First-principles data

## gaseous P(OH), name: hydroxophosphorus
binary-encounter-Bethe (BEB) theory on Hartree-Fock orbitals with an ωB97M-V threshold results
remark: not checked against measurements
electron-impact total ionization cross section (TICS) at 10 eV: 0.188 Å²
electron-impact total ionization cross section (TICS) at 12 eV: 0.589 Å²
electron-impact total ionization cross section (TICS) at 15 eV: 1.19 Å²
electron-impact total ionization cross section (TICS) at 20 eV: 2.27 Å²
electron-impact total ionization cross section (TICS) at 30 eV: 3.83 Å²
electron-impact total ionization cross section (TICS) at 50 eV: 5.01 Å²

## gaseous Rh(allyl)(CO)2, name: (allyl)dicarbonylrhodium
ωB97M-V//ωB97X-D3(BJ) results
contribution of rhodium 4d atomic orbitals to the molecular orbital that loses an electron on vertical ionization: 83 %
contribution of rhodium 5s atomic orbitals to the molecular orbital that loses an electron on vertical ionization: 10 %
contribution of carbon 2p atomic orbitals to the molecular orbital that loses an electron on vertical ionization: 5 %
RMS radius of the orbital vacated by vertical ionization: 1.2 angstrom

## *RhCl3 → *RhCl2 + *Cl over Rh(111)
rev-vdW-DF2 results
remark: it probably has a faster way to split; the saddle is mainly another motion than the bond's breaking
Rh–Cl distance in the transition state, breaking bond: 2.40 angstrom
transition-state imaginary-mode wavenumber with immobile slab atoms, sign dropped: 29 cm⁻¹
q_Bader(ads) at the TS: -0.67 e
ZPE correction to the forward barrier: 0.01 eV

## interstitial Ga inside the layer in free-standing monolayer GaS
hybrid DFT (HSE06) results
remark: the same atoms are lower as another defect; such sites, shapes and spins missed their lab check
overall spin moment when the charge is +2: 1 Bohr magnetons
overall spin moment when the charge is +1: 0.0 Bohr magnetons
overall spin moment when the charge is 0: 1 Bohr magnetons
overall spin moment when the charge is -1: 0.0 Bohr magnetons

## perovskite SrTiO3:Ba (3 Ba_Sr per 4 f.u.), most stable configuration found, fully relaxed, Pm symmetry, pseudocubic a ≤ b ≤ c, clamped single-domain values at 0 K
DFT-PBEsol results
remark: the same calculation in r2SCAN+rVV10 missed its lab check; a lower form of the perovskite cell exists; functionals disagree over twofold along one direction; the cell is polar, so this may be a frozen ferroelectric's response; omits the quantum motion that keeps real SrTiO3 non-polar
smallest principal static dielectric constant εs,min: 45.4
intermediate principal static relative permittivity: 89.6
max. principal static k-value: 100

## the gas-phase dissociation AlCl2(NSi2H6) → AlCl(NSi2H6) + Cl
ωB97M-V//ωB97X-D3(BJ) results
remark: not checked against measurements
energy required to break the bond at T = 0 K: 5.12 eV

## Ir (Fm-3m), relaxed shear on the (111) plane in the [11-2] direction at a fixed hydrostatic pressure of −2 GPa, stress and strain measured from equilibrium at that pressure
DFT-PBEsol results
remark: not checked against measurements; in r2SCAN an instability sets in before the peak
τ_ideal (true shear stress, first peak): 20.3 GPa
γ_eng at τ_peak: 15.2 %

## gaseous Ir(OMe), name: methoxoiridium
ωB97M-V//ωB97X-D3(BJ) results
remark: not a one-electron transition, so may not be a spectrum's first strong band
energy of the relaxed cation relative to the cation at the neutral geometry: -0.06 eV

## gas-phase ion-pair dissociation e⁻ + SbOBr3 → SbOBr2⁺ (rearranged) + Br⁻ + e⁻
ωB97M-V//ωB97X-D3(BJ) results
remark: not checked against measurements
thermochemical threshold at 0 K: 7.54 eV

## one Pt atom filling a monovacancy 4.6 Å beneath the Mo(100) surface
r²SCAN+rVV10 on rescaled rev-vdW-DF2 geometries results
remark: the same calculation in rev-vdW-DF2 missed its lab check on pure metals
substitutional energy of Pt at the Mo site (μ_Pt and μ_Mo from the pure solids): 0.16 eV

## wurtzite CdSe (P63mc), interstitial Ru
r²SCAN+rVV10 results
Q_Bader(Ru), q = +2: 0.48 e
Q_Bader(Ru), q = +1: 0.45 e
Q_Bader(Ru), q = 0: 0.05 e

## P-4m2 phase of Si3Ge in which gallium substitutes for 4.17% of the silicon atoms (1.5×10²¹ dopants per cm³), ordered alloy, periodic array of neutral dopants, site beside 2 Si and 2 Ge, at the undoped r2SCAN lattice, site symmetry mm2, no spin-orbit coupling
TASK on r²SCAN geometries results
remark: not checked against measurements; another form is close in energy, and other methods may prefer it
folding-corrected band slope dE/dk at the Fermi surface relative to the undoped band's: 1.01
unfolded-band spectral weight at kF: 81 %
Ga-projected weight of the band at EF: 8.7 %
contribution of the replaced host atom to the band at the Fermi surface before doping: 2.8 %